Simulation summary

Formula	Space group	System	Functional	Remark	Result
W15Mo16Bi	F-43m, no. 216	isolated Bi impurity	DFT-r2SCAN	-	enthalpy of solution of the dopant 3.16 eV; dopant solution enthalpy ΔH_sol at the solid solubility limit 3.16 eV; impurity relaxation volume Ω_rel 6.5 Å^3; solute-vacancy binding energy 1.38 eV
Sc7HfB16	P6/mmm, no. 191	isolated Hf impurity	DFT-r2SCAN	-	enthalpy of solution of the dopant -3.22 eV; dopant solution enthalpy ΔH_sol at the solid solubility limit 0.04 eV; impurity relaxation volume Ω_rel -0.6 Å^3
Ti15WSi16	Cm	dilute W solute	DFT-r2SCAN	-	enthalpy of solution of the dopant -0.01 eV; dopant solution enthalpy ΔH_sol at the solid solubility limit 0.56 eV; impurity relaxation volume Ω_rel -2.8 Å^3; solute-vacancy binding energy 0.32 eV
CaSc8In23	P4/mmm, no. 123	isolated Ca impurity	DFT-r2SCAN	with the Ca on Sc	enthalpy of solution of the dopant -1.47 eV; dopant solution enthalpy ΔH_sol at the solid solubility limit 0.24 eV; impurity relaxation volume Ω_rel 9.9 Å^3; solute-vacancy binding energy -0.03 eV
Nb15AgB16	Cmm2, no. 35	isolated Ag impurity	DFT-r2SCAN	-	enthalpy of solution of the dopant 3.32 eV; dopant solution enthalpy ΔH_sol at the solid solubility limit 3.32 eV; impurity relaxation volume Ω_rel 0.8 Å^3; solute-vacancy binding energy 0.88 eV
Ag40Au15Al	P1	dilute Al solute	DFT-r2SCAN	with the Al on Ag	enthalpy of solution of the dopant -0.41 eV; dopant solution enthalpy ΔH_sol at the solid solubility limit 0.34 eV; impurity relaxation volume Ω_rel -3.0 Å^3; solute-vacancy binding energy 0.10 eV
MnCu47Sn16	Cm, no. 8	isolated Mn impurity	DFT-r2SCAN	-	enthalpy of solution of the dopant 0.02 eV; dopant solution enthalpy ΔH_sol at the solid solubility limit 0.28 eV; impurity relaxation volume Ω_rel 3.6 Å^3; solute-vacancy binding energy 0.02 eV
Ni7GaSi16	Fm-3m, no. 225	isolated Ga impurity	DFT-r2SCAN	with the Ga on Si	enthalpy of solution of the dopant -0.45 eV; dopant solution enthalpy ΔH_sol at the solid solubility limit -0.17 eV; impurity relaxation volume Ω_rel 0.8 Å^3; solute-vacancy binding energy -0.17 eV
Nb48BeSi15	P1	dilute Be solute	DFT-r2SCAN	-	enthalpy of solution of the dopant -0.22 eV; dopant solution enthalpy ΔH_sol at the solid solubility limit 0.74 eV; impurity relaxation volume Ω_rel -4.1 Å^3; solute-vacancy binding energy 0.03 eV
Ta11OsSi24	C2, no. 5	isolated Os impurity	DFT-r2SCAN	-	enthalpy of solution of the dopant -0.12 eV; dopant solution enthalpy ΔH_sol at the solid solubility limit 1.32 eV; impurity relaxation volume Ω_rel -5.5 Å^3; solute-vacancy binding energy 0.65 eV
W31Ga	Fm-3m, no. 225	isolated Ga impurity	DFT-r2SCAN	-	enthalpy of solution of the dopant 0.72 eV; dopant solution enthalpy ΔH_sol at the solid solubility limit 0.83 eV; impurity relaxation volume Ω_rel -1.3 Å^3; solute-vacancy binding energy 0.44 eV
CaHf15Si16	Cm, no. 8	isolated Ca impurity	DFT-PBEsol	-	enthalpy of solution of the dopant 0.08 eV; dopant solution enthalpy ΔH_sol at the solid solubility limit 1.07 eV; impurity relaxation volume Ω_rel 7.1 Å^3; solute-vacancy binding energy 0.11 eV